Computed values

| Crystal | Symmetry | Theory | Minimum U–O interatomic distance [Å] | Minimum La–O interatomic distance [Å] |
|---|---|---|---|---|
| La2U2O7 | Fd-3m | r²SCAN+U | 2.25 | 2.43 |